Computed values

DFT-PBEsol predicts that CuGaBr4 (space group I-4) (remark: doubtful) has a hole conductivity effective mass (directional harmonic mean) of 1.798 m_0.

DFT-PBEsol gives Mg2Zn3Se2Te3 (space group R3m) a hole conductivity effective mass (directional harmonic mean) of 0.261 m_0, a Voigt–Reuss–Hill shear modulus of 17.95 GPa, a Young's modulus (Voigt–Reuss–Hill average) of 47.84 GPa, an elastic stiffness c11 of 77.75 GPa and an elastic stiffness c12 of 34.17 GPa.

DFT-r2SCAN gives BaInSiH (space group P3m1) (remark: doubtful: two programs disagree under PBEsol) a hole conductivity effective mass (directional harmonic mean) of 0.129 m_0.

PBEsol+D3(BJ) predicts that CaZnAsF (space group P4/nmm) (remark: doubtful) has a hole conductivity effective mass (directional harmonic mean) of 0.333 m_0.

DFT-r2SCAN gives Cd2HgZnSe4 (space group P3m1) a hole conductivity effective mass (directional harmonic mean) of 0.178 m_0.

optB88-vdW gives LiCd2GaTe4 (space group I-42m) a hole conductivity effective mass (directional harmonic mean) of 0.261 m_0.

DFT-r2SCAN gives K6O2Te (space group P-31m) (remark: doubtful) a hole conductivity effective mass (directional harmonic mean) of 8.644 m_0.

DFT-r2SCAN gives AgMgBO3 (space group P-1) (remark: doubtful) a hole conductivity effective mass (directional harmonic mean) of 2.377 m_0.

DFT-PBEsol predicts that Mg2In2I3BrCl2 (space group Fmmm) has a hole conductivity effective mass (directional harmonic mean) of 0.451 m_0, a Voigt–Reuss–Hill shear modulus of 15.53 GPa, a Young's modulus (Voigt–Reuss–Hill average) of 39.42 GPa, an ω_max(Γ) of the simulation cell of 362.5 cm^-1, a Poisson's ratio (Voigt–Reuss–Hill average) of 0.269 and a longitudinal sound velocity vl (polycrystalline) of 3.343 km s⁻¹.

optB86b-vdW predicts that Mg4SnS4Te (space group R3m) has a hole conductivity effective mass (directional harmonic mean) of 0.414 m_0.

DFT-r2SCAN predicts that Ca3CdO4 (space group Pmmm) (remark: doubtful) has a hole conductivity effective mass (directional harmonic mean) of 1.077 m_0.

WC predicts that LiTaRuSn (space group F-43m) has a hole conductivity effective mass (directional harmonic mean) of 0.624 m_0.

DFT-r2SCAN predicts that MgY2GeO6 (space group R-3) (remark: doubtful) has a hole conductivity effective mass (directional harmonic mean) of 1.157 m_0.

DFT (LDA) gives YBiO4 (space group P2/c) a hole conductivity effective mass (directional harmonic mean) of 2.319 m_0.

DFT-PBEsol gives MgLi2SnTe4 (space group I-4) a hole conductivity effective mass (directional harmonic mean) of 0.392 m_0, a Voigt–Reuss–Hill shear modulus of 8.83 GPa, a Young's modulus (Voigt–Reuss–Hill average) of 23.69 GPa, an elastic stiffness c11 of 31.27 GPa and an elastic stiffness c12 of 19.89 GPa.

TM gives Ga3AlP2N2 (space group Pm) a hole conductivity effective mass (directional harmonic mean) of 0.457 m_0.